DFT results

| crystal | system | method | remark | reaction enthalpy ΔrH at T = 298 K [kJ/mol] |
|---|---|---|---|---|
| gas-phase reaction Al(CH3CH(CH2)CH3)2(dmap) → AlH(CH3CH(CH2)CH3)(dmap) + CH3C(CH2)CH3 | dmap: 1-dimethylamino-2-propoxide | rev-vdW-DF2//PBE0-D3(BJ) | the same calculation in ωB97M-V missed its lab check | 91.6 |